[r2SCAN] Si3Ge (P-4m2) with As on 1.56% of the Ge sites (1.9×10²⁰ cm⁻³), ordered alloy, periodic array of neutral dopants, at the undoped r2SCAN lattice, site symmetry -42m (remark: not checked against measurements): mean nearest-neighbor distance of As = 2.430 Å, displacement of As from the lattice site = 0.00 Å, mean nearest-neighbor distance of the replaced atom in the undoped host = 2.396 Å